DFT results

## free pair of neutral iridium and lead atoms, lowest-energy state found, zero impact parameter, as a function of c.m. collision energy
scalar-relativistic ωB97M-V results
remark: not checked against measurements
turning-point distance for a collision energy of 300 eV: 1.049 Å
turning-point distance for a collision energy of 1000 eV: 0.797 Å
turning-point distance for a collision energy of 3000 eV: 0.599 Å

## free pair of neutral magnesium and tin atoms, lowest-energy state found, zero impact parameter, as a function of c.m. collision energy
scalar-relativistic MP2 results
remark: not checked against measurements; less sure, as one determinant describes the pair poorly
turning-point distance for a collision energy of 300 eV: 0.771 Å

## free pair of neutral nickel and lead atoms, lowest-energy state found, zero impact parameter, as a function of c.m. collision energy
scalar-relativistic MP2 results
remark: not checked against measurements; lacks spin-orbit coupling, which matters here
turning-point distance for a collision energy of 300 eV: 0.903 Å

## free pair of neutral beryllium and copper atoms, lowest-energy state found, zero impact parameter, as a function of c.m. collision energy
scalar-relativistic CCSD(T) results
remark: not checked against measurements
turning-point distance for a collision energy of 1000 eV: 0.2945 Å
turning-point distance for a collision energy of 3000 eV: 0.1791 Å

## free pair of neutral iodine and xenon atoms, lowest-energy state found, zero impact parameter, as a function of c.m. collision energy
scalar-relativistic MP2 results
remark: not checked against measurements
turning-point distance for a collision energy of 1 eV: 2.689 Å
turning-point distance for a collision energy of 3 eV: 2.397 Å
turning-point distance for a collision energy of 10 eV: 2.048 Å
turning-point distance for a collision energy of 30 eV: 1.706 Å
turning-point distance for a collision energy of 100 eV: 1.342 Å
turning-point distance for a collision energy of 300 eV: 1.037 Å

## free pair of neutral nitrogen and argon atoms, lowest-energy state found, zero impact parameter, as a function of c.m. collision energy
scalar-relativistic PBE0 results
remark: not checked against measurements
turning-point distance for a collision energy of 1 eV: 2.129 Å
turning-point distance for a collision energy of 3 eV: 1.715 Å
turning-point distance for a collision energy of 10 eV: 1.200 Å
turning-point distance for a collision energy of 30 eV: 0.970 Å
turning-point distance for a collision energy of 100 eV: 0.747 Å
turning-point distance for a collision energy of 300 eV: 0.535 Å

## an isolated pair of neutral Ne and V atoms, lowest electronic state found, head-on collision, by centre-of-mass energy
scalar-relativistic MP2 results
remark: not checked against measurements
turning-point distance for a collision energy of 1000 eV: 0.4002 Å
turning-point distance for a collision energy of 3000 eV: 0.2473 Å

## free pair of neutral palladium and tantalum atoms, lowest-energy state found, zero impact parameter, as a function of c.m. collision energy
scalar-relativistic ωB97M-V results
remark: not checked against measurements
turning-point distance for a collision energy of 300 eV: 0.949 Å
turning-point distance for a collision energy of 1000 eV: 0.721 Å
turning-point distance for a collision energy of 3000 eV: 0.532 Å

## free pair of neutral nickel and zinc atoms, lowest-energy state found, zero impact parameter, as a function of c.m. collision energy
scalar-relativistic PBE0 results
remark: not checked against measurements
turning-point distance for a collision energy of 1 eV: 1.840 Å
turning-point distance for a collision energy of 3 eV: 1.691 Å
turning-point distance for a collision energy of 10 eV: 1.461 Å
turning-point distance for a collision energy of 30 eV: 1.232 Å
turning-point distance for a collision energy of 100 eV: 0.981 Å
turning-point distance for a collision energy of 300 eV: 0.762 Å

## an isolated pair of neutral O and Lu atoms, lowest electronic state found, head-on collision, by centre-of-mass energy
scalar-relativistic ωB97M-V results
remark: not checked against measurements
turning-point distance for a collision energy of 1000 eV: 0.4714 Å
turning-point distance for a collision energy of 3000 eV: 0.3207 Å

## free pair of neutral tantalum and tungsten atoms, lowest-energy state found, zero impact parameter, as a function of c.m. collision energy
scalar-relativistic LDA results
remark: not checked against measurements; lacks spin-orbit coupling, which matters here
turning-point distance for a collision energy of 1 eV: 1.643 Å
turning-point distance for a collision energy of 3 eV: 1.606 Å
turning-point distance for a collision energy of 10 eV: 1.516 Å
turning-point distance for a collision energy of 30 eV: 1.377 Å
turning-point distance for a collision energy of 100 eV: 1.174 Å

## an isolated pair of neutral Br and Pd atoms, lowest electronic state found, head-on collision, by centre-of-mass energy
scalar-relativistic ωB97M-V results
remark: not checked against measurements
turning-point distance for a collision energy of 1 eV: 1.851 Å
turning-point distance for a collision energy of 3 eV: 1.762 Å
turning-point distance for a collision energy of 10 eV: 1.590 Å
turning-point distance for a collision energy of 30 eV: 1.379 Å
turning-point distance for a collision energy of 100 eV: 1.123 Å
turning-point distance for a collision energy of 300 eV: 0.897 Å

## an isolated pair of neutral Cr and In atoms, lowest electronic state found, head-on collision, by centre-of-mass energy
scalar-relativistic CCSD(T) results
remark: not checked against measurements
turning-point distance for a collision energy of 3000 eV: 0.4273 Å

## free pair of neutral nitrogen and lead atoms, lowest-energy state found, zero impact parameter, as a function of c.m. collision energy
scalar-relativistic LDA results
remark: not checked against measurements; lacks spin-orbit coupling, which matters here
turning-point distance for a collision energy of 1 eV: 1.508 Å
turning-point distance for a collision energy of 3 eV: 1.454 Å
turning-point distance for a collision energy of 10 eV: 1.333 Å
turning-point distance for a collision energy of 30 eV: 1.159 Å
turning-point distance for a collision energy of 100 eV: 0.920 Å

## free pair of neutral selenium and palladium atoms, lowest-energy state found, zero impact parameter, as a function of c.m. collision energy
scalar-relativistic r2SCAN results
remark: not checked against measurements
turning-point distance for a collision energy of 1000 eV: 0.640 Å
turning-point distance for a collision energy of 3000 eV: 0.4611 Å

## an isolated pair of neutral Na and V atoms, lowest electronic state found, head-on collision, by centre-of-mass energy
scalar-relativistic Hartree-Fock results
remark: not checked against measurements
turning-point distance for a collision energy of 1 eV: 2.370 Å
turning-point distance for a collision energy of 3 eV: 1.892 Å
turning-point distance for a collision energy of 10 eV: 1.450 Å
turning-point distance for a collision energy of 30 eV: 1.168 Å
turning-point distance for a collision energy of 100 eV: 0.874 Å
turning-point distance for a collision energy of 300 eV: 0.609 Å